Computed values

With r2SCAN+rVV10, we obtain for orthorhombic AlAsCd$_2$S$_2$ (Pmn2$_1$) a modulus of rigidity of 24 GPa and a modulus of elasticity of 63 GPa.
Calculations on rhombohedral FeMn$_2$O$_6$Ru (R3) with r2SCAN+U yield a modulus of rigidity of 65 GPa and a modulus of elasticity of 171 GPa.